Computed values

WMo2 (P-1), +1.5% biaxial strain in the (010) plane | EAM (force field) | minimum optical phonon frequency ω_min at the Γ point (imaginary modes negative): 114.4 cm-1
CuAlSTe (Cc) | DFT-r2SCAN | minimum optical phonon frequency ω_min at the Γ point (imaginary modes negative): 72.41 cm-1 | ⟨ε∞⟩: 7.490 | polarization-averaged long-wavelength refractive index: 2.737
CrIrTe (Cmcm) | HSE06+D3(BJ) | minimum optical phonon frequency ω_min at the Γ point (imaginary modes negative): 87.04 cm-1
LaPtGe2Sn (I4mm, no. 107) | PET-OMat-S (machine-learned potential) | minimum optical phonon frequency ω_min at the Γ point (imaginary modes negative): 51.03 cm-1
Hg2Pb3Se3Te2 (Cm, no. 8) | PET-OMat-S (machine-learned potential) | minimum optical phonon frequency ω_min at the Γ point (imaginary modes negative): 17.81 cm-1
Zn2Cd3STe4 (Imm2, no. 44) | Stillinger-Weber (force field) | minimum optical phonon frequency ω_min at the Γ point (imaginary modes negative): 43.02 cm-1
Sn3HfO8 (P2/m, no. 10) | DFT-r2SCAN | minimum optical phonon frequency ω_min at the Γ point (imaginary modes negative): 93.10 cm-1 | direction-averaged lattice contribution to the thermal conductivity at 300 K: 28.98 W/mK | mean phonon thermal conductivity κph at 300 K, excluding phonon-isotope scattering: 29.83 W/mK
ZnCd2SnO4 (Imma, no. 74) | MACE-MPA-0 (machine-learned potential) | minimum optical phonon frequency ω_min at the Γ point (imaginary modes negative): -118.5 cm-1
barium hexafluorostannate (R-3m, no. 166) | r²SCAN+D3(BJ)-ATM | minimum optical phonon frequency ω_min at the Γ point (imaginary modes negative): -58.00 cm-1 | ⟨ε∞⟩: 2.288 | polarization-averaged long-wavelength refractive index: 1.513 | double refraction (ne − no): 0.028
Ge6SiC (R3m, no. 160) | DFT-r2SCAN | minimum optical phonon frequency ω_min at the Γ point (imaginary modes negative): 59.38 cm-1
Zn3CdRh2 (Cmmm, no. 65) | DFT-HSE06 | minimum optical phonon frequency ω_min at the Γ point (imaginary modes negative): 102.1 cm-1
Ni2HfSi2 (I4/mmm, no. 139), at a pressure of 15 GPa | PET-MAD-S 1.6 (machine-learned potential) | minimum optical phonon frequency ω_min at the Γ point (imaginary modes negative): 169.0 cm-1
AgRbCl2 (P4/nmm, no. 129) | DFT-r2SCAN | minimum optical phonon frequency ω_min at the Γ point (imaginary modes negative): 28.95 cm-1
AuCrTe4 (P2/m, no. 10) | DFT-r2SCAN (remark: not the ground state) | minimum optical phonon frequency ω_min at the Γ point (imaginary modes negative): 49.90 cm-1
Zn3Cd2SSe4 (R3m, no. 160) | DFT-r2SCAN | minimum optical phonon frequency ω_min at the Γ point (imaginary modes negative): 28.17 cm-1
Ti4PAsBiSb (P2/m, no. 10), biaxially strained by +3% in the (001) plane, cell otherwise fixed | DFT-PBEsol | minimum optical phonon frequency ω_min at the Γ point (imaginary modes negative): 57.02 cm-1
stannite CZGS, (001) biaxial strain, ε = -1% | DFT-HSE06 | minimum optical phonon frequency ω_min at the Γ point (imaginary modes negative): 81.94 cm-1
Ni3Co (R-3m, no. 166), (0001) biaxial strain, ε = +2.4% | EAM (force field) | minimum optical phonon frequency ω_min at the Γ point (imaginary modes negative): 86.05 cm-1
GeO (Imm2) | r²SCAN+rVV10 | minimum optical phonon frequency ω_min at the Γ point (imaginary modes negative): 130.5 cm-1
Sn2RbCsO3 (R-3m, no. 166) | DFT-HSE06 | minimum optical phonon frequency ω_min at the Γ point (imaginary modes negative): 44.61 cm-1
Ir2HfMg (Fm-3m, no. 225) | SOGGA | minimum optical phonon frequency ω_min at the Γ point (imaginary modes negative): 159.6 cm-1
GaAl3N2Bi2 (Cmm2, no. 35), lattice parameters set to GaAl3N2Sb2 values | DFT-PBEsol | minimum optical phonon frequency ω_min at the Γ point (imaginary modes negative): -98.71 cm-1
WCaRaBaO6 (F-43m, no. 216) | r²SCAN+D3(BJ) | minimum optical phonon frequency ω_min at the Γ point (imaginary modes negative): 17.73 cm-1 | ⟨ε∞⟩: 4.193 | polarization-averaged long-wavelength refractive index: 2.048 | double refraction (ne − no): 0.000
Cs2PbCl2I2 (I4/mmm) | DFT-r2SCAN | minimum optical phonon frequency ω_min at the Γ point (imaginary modes negative): 26.38 cm-1
AlScMgO4 (Imma, no. 74) | DFT-PBEsol | minimum optical phonon frequency ω_min at the Γ point (imaginary modes negative): 150.2 cm-1
Ni2Ga2Sn (P-3m1), -4.5% biaxial strain in the (0001) plane, other dimensions held | HSE03 | minimum optical phonon frequency ω_min at the Γ point (imaginary modes negative): 134.7 cm-1
Sn4NiCu (R-3m, no. 166) | DFT-PBEsol | minimum optical phonon frequency ω_min at the Γ point (imaginary modes negative): 67.72 cm-1
A15 V3Si (Pm-3n), +1.6% uniaxial strain along [111] | DFT-PBEsol | minimum optical phonon frequency ω_min at the Γ point (imaginary modes negative): 132.6 cm-1
PtMnO3 (R-3, no. 148) | DFT-r2SCAN | minimum optical phonon frequency ω_min at the Γ point (imaginary modes negative): 146.8 cm-1
RbLiWO4 (I-4), -3.6% uniaxial strain along [001], other dimensions held | DFT-PBEsol | minimum optical phonon frequency ω_min at the Γ point (imaginary modes negative): 80.99 cm-1
InAlN2 (P-4m2, no. 115) | DFT-PBEsol | minimum optical phonon frequency ω_min at the Γ point (imaginary modes negative): 200.7 cm-1
KRbBr2 (Fm-3m, no. 225), lattice parameters set to RbKCl2 values | DFT (LDA) | minimum optical phonon frequency ω_min at the Γ point (imaginary modes negative): 124.9 cm-1